DFT results

| crystal | symmetry | system | method | remark | result | experimental value |
|---|---|---|---|---|---|---|
| hexagonal ZrSSe | P6_3mc | two-dimensional structure, 1L | PBE+D3(BJ) | doubtful | conduction band minimum below the vacuum level 5.6 eV | - |
| ScAlO3 | R32 | In substituting for Al, 1 in 8 | GGA-PBEsol | - | calculated largest energy gap near the Fermi level 4.271 eV; calculated HOMO-LUMO gap 4.271 eV | - |
| trigonal CdZn3O4 | P3m1 | (11-20)-oriented surface, film thickness 8.2 Å | GGA-PBEsol | - | avg. NN distance rNN 1.945 Å; distance between the top and bottom atomic planes of the slab 7.253 Å; smallest interatomic separation 1.849 Å | - |
| L12 Au3Cu | - | (111)-oriented surface, film thickness 4.6 Å | GGA-PBEsol | doubtful | work function φ 5.3 eV | - |
| tetragonal InGa2AlAs4 | P-4m2 | Ti-for-In substitution, 1-in-4 replacement | GGA-PBEsol | - | net μ_spin per cell 0.939 μ_B; largest atomic spin magnetic moment 0.652 μ_B | - |
| CSi3 | P2/m | - | r²SCAN | - | average DOS within approximately ±0.4 eV of the Fermi level 0.139 states/eV per atom | - |
| tetragonal BaCuNiAs2 | I-4m2 | (100)-oriented surface, film thickness 6.3 Å | GGA-PBE | - | surface energy γ 0.7 J/m^2 | - |
| trigonal InGa2AsSb2 | P3m1 | Te-for-Sb substitution (next to 1 Ga and 3 In), 1-in-8 replacement | GGA-PBE | - | average DOS within approximately ±0.4 eV of the Fermi level 0.121 states/eV per atom | - |
| rhombohedral YSc3In3N7 | R3m | - | rev-vdW-DF2 | - | calculated largest energy gap near the Fermi level 0.796 eV; calculated HOMO-LUMO gap 0.796 eV | - |
| chalcopyrite MgSiN2 | I-42d | (110) surface, 9.8 Å film | PBE0@PBE | - | calculated energy gap 4.7 eV | bulk MgSiN2 (Pna21): band gap 5.6 eV (X-ray emission and absorption) |
| Ti2InC MAX phase | - | - | r²SCAN | - | average DOS within approximately ±0.4 eV of the Fermi level 0.340 states/eV per atom | - |
| rock-salt InN | Fm-3m | (001) surface, 7.1 Å film | DFT-LDA | doubtful: it includes the strain energy of another functional's geometry | surface energy γ 1.1 J/m^2 | - |